According to HSE06 on r2SCAN geometries, an In atom (bonded to 5 O; 2.60 Å from the defect) at two interstitial H from a split H2 (charge 0; as one H on metal and a hydroxyl; the metals nearest to either H are Zn at 1.7 Å, Zn at 1.8 Å, Zn at 2.2 Å, In at 2.6 Å and In at 2.8 Å) in amorphous 2:1:3 indium-gallium-zinc oxide (remark: such values missed their lab check, which had only other elements; a learned potential made the glass) has a quadrupole coupling C_Q of ¹¹⁵In of -222 MHz.
At the DD-PBE0 on HSE06 geometries level, a N–N defect pair (N_O–N_O) in zircon-type ZrSiO4 (charge -1, spin 1/2, about C1 symmetry, nucleus: Zr with 7 O at 2.12 to 2.35 Å and 1 N at 2.19 Å, 4.77 Å from the atom with the most spin) (remark: this charge is never the stable one) shows a quadrupole coupling eQVzz/h of ⁹¹Zr of 20.1 MHz and a net spin on the atom (in its Voronoi cell) of 0.010 electrons.
According to DD-PBE0, amorphous SnO2 with an O vacancy (mean over sites) (remark: a learned potential made the glass; leaves out levels buried in the valence band, so may be too shallow; some of its traps are shallow in r2SCAN, and may ionise in a larger cell) has a filled Kohn-Sham defect level relative to the conduction band minimum (charge 0) of -1.63 eV.
At the rev-vdW-DF2 level, SiH3SiH2 adsorbed on the (211) face of rhodium with an existing adlayer of 1.7 acac/nm² (1.78 nm² cell, acac: acetylacetonate) shows a shortest bond from adsorbate Si to surface Rh of 2.33 Å, a shortest bond from adsorbate H to surface Rh of 1.69 Å, a longest Si-H bond length within the adsorbate of 1.75 Å and a Si-Si bond length within the adsorbate of 2.35 Å.
At the ωB97M-V/SMD//B3LYP-D4 level, the aqueous Si-H bond oxidation of SiH3-H by H2O2 (with HCl) (3 further explicit waters, etchant at 1 mol/L, its parts already together, one-step oxidation) (remark: this method missed its lab check) shows a Gibbs energy of the reactant complex relative to the separated reactants (25 °C) of 27.7 kJ/mol, a Gibbs energy of the transition state relative to the separated reactants (Si-O forms, H-O forms, Si-H breaks, O-O breaks and H transfer, 25 °C) of 147.7 kJ/mol and a Gibbs energy of the product complex relative to the separated reactants (25 °C) of -410.8 kJ/mol.
According to r2SCAN on HSE06 geometries, Fe on Ga's site next to S on N's site in wurtzite GaN (P63mc) (charge 0, spin 2, about Cs symmetry, nucleus: Ga with 4 N at 1.90 to 1.97 Å, 3.27 Å from the atom with the most spin, mean of 2 alike) (remark: the isotropic part lacks core polarization; in a test radical the isotropic part was over 25% off the all-electron value) has an isotropic ⁶⁹Ga hyperfine coupling a of 10.3 MHz and an axial ⁶⁹Ga hyperfine coupling b (A∥ = a + 2b) of 0.76 MHz.
At the PBEsol ΔSCF on r2SCAN+rVV10 geometries level, a surface Ti atom (bonded to 5 O, and to F of the adsorbate; 1.7 Å below the adsorbate-free surface's top heavy atom; Ti-O 1.75 to 2.14 Å, Ti-adsorbate F 2.03 Å) beside intact adsorbed MoF6 on hydroxyl-covered anatase TiO2(001) with a terminal OH density of 4.7 × 10¹⁴ cm⁻² (coverage 0.78 per nm²) (remark: its lab check passed, but had no case like this; the real surface's full reconstruction is left out; at best metastable, as a reacted form is lower; less sure for a transition metal in a compound) shows a core-level Ti 2p3/2 binding-energy shift (relative to the substrate's own line) of 0.04 eV.
According to DD-PBE0 on HSE06 geometries, a Cu–Zr defect pair (Cu_i–Zr_Si) in quartz (SiO2) (P3221) (charge +2, spin 1/2, about C1 symmetry, nucleus: O with 1 Si at 1.66 Å, 1 Cu at 1.88 Å and 1 Zr at 2.06 Å, 1.88 Å from the atom with the most spin) has an isotropic ¹⁷O hyperfine coupling a of -30.6 MHz, an axial ¹⁷O hyperfine coupling b (A∥ = a + 2b) of -9.48 MHz, a quadrupole coupling eQVzz/h of ¹⁷O of 4.19 MHz and a net spin on the atom (in its Voronoi cell) of 0.046 electrons.
According to r2SCAN+rVV10 with PBEsol's Born charges and ε∞, a perovskite (BaZrO3)_8 cell with 1 Ba missing and W occupying 1 of the Zr positions (lowest arrangement found, stress-free, space group R3m, pseudocubic axes a ≤ b ≤ c, single domain at 0 K and fixed strain) (remark: this method missed its lab check) has a mean static permittivity of 44.5, a static permittivity along a of 44.5, a static permittivity along b of 44.5 and a static permittivity along c of 44.5.
According to DFT-PBEsol, substitutional I in Si (charge +2, 1 unpaired electron) (remark: from a small supercell, whose images affect the defect strongly) has a distance from I to Si (the 3 nearest Si) of 2.77 Å, a stretching force constant between I and Si (the 3 nearest Si) of 1.1 eV/Å², a distance from I to Si (the 4th nearest Si) of 2.80 Å and a stretching force constant between I and Si (the 4th nearest Si) of 1.6 eV/Å².
According to DFT-r2SCAN, an O atom (bonded to 2 Ga and 1 Zn; 3.08 Å from the defect) at interstitial H (charge -1; as H on metal; nearest metals Ga at 1.6 Å, Ga at 2.3 Å, Ga at 2.8 Å, Ga at 2.9 Å and Zn at 3.0 Å) in amorphous Ga-Zn mixed oxide with a molar Ga-to-Zn ratio of 5:1 (remark: such values missed their lab check; a learned potential made the glass; usually not the lowest form at this charge) has a quadrupole coupling C_Q of ¹⁷O of 6.40 MHz and a field-gradient asymmetry η of 0.07.
According to r2SCAN+rVV10 with HSE06 band edges, vanadium replacing Cd in wurtzite CdSe (P63mc) (in the growth that favours it most, with chemical potentials relative to the elements of -1.16 eV for V and -0.46 eV for Cd) (remark: not checked against measurements) has a formation energy with Fermi level at valence band top (charge +3) of 0.31 eV, a formation energy with Fermi level at valence band top (charge +2) of -0.07 eV, a formation energy with Fermi level at valence band top (charge +1) of -0.21 eV, a formation energy with Fermi level at valence band top (charge 0) of 1.22 eV and a formation energy with Fermi level in mid gap of 0.58 eV.
At the rev-vdW-DF2 level, I2 on aluminum-terminated D0₂₃-structured ZrAl3(110) (remark: this method missed its lab check; some starts fell apart, so it may be short-lived) shows an adsorption energy (negative if bound) of -1.55 eV and a formation energy (against HI(g) and H2(g)) of -1.53 eV.
According to DFT-r2SCAN, Fe migration by the vacancy mechanism in Ti3SiC2 (P63/mmc) (on Si's site, paired with a vacancy of Si) (remark: this method missed its lab check; a lower path may be missing; diffusion in real samples may be far faster) has an activation energy of diffusion with equilibrium vacancies (against bulk Si) of 2.84 eV.
According to DFT-HSE06, a vacancy–Si defect pair (v_O–Si_Zr) in monoclinic ZrO2 (charge -1, spin 1/2, on the O site with 3 Zr at a mean 2.09 Å, about C1 symmetry, nucleus: Zr with 6 O at 2.03 to 2.31 Å and 1 Si at 2.77 Å, 2.77 Å from the atom with the most spin) (remark: the isotropic part is numerically unsure by about 3 MHz; the isotropic part lacks core polarization) has a principal ⁹¹Zr hyperfine value (smallest in size) of -4.87 MHz, a principal ⁹¹Zr hyperfine value (middle in size) of 5.29 MHz and a principal ⁹¹Zr hyperfine value (largest in size) of -29.8 MHz.
According to r2SCAN+rVV10, the reaction O-AlMe2* + H2O → O-AlMe(OH)* + CH4 (co-reactant's ligand exchange; following O-H* + AlMe3 → O-AlMe2* + CH4; the grafted Al is bonded to two O and one OH of the surface) on hydroxylated monoclinic HfO2(001), with 7.6 bridging OH per nm² (1.06 nm² cell) has a highest occupied level of the slab (before the step, relative to vacuum) of -6.19 eV, a lowest unoccupied level of the slab (before the step, relative to vacuum) of -2.39 eV, a highest occupied level of the slab (after the step, with any gaseous product gone, relative to vacuum) of -6.56 eV and a lowest unoccupied level of the slab (after the step, with any gaseous product gone, relative to vacuum) of -2.40 eV.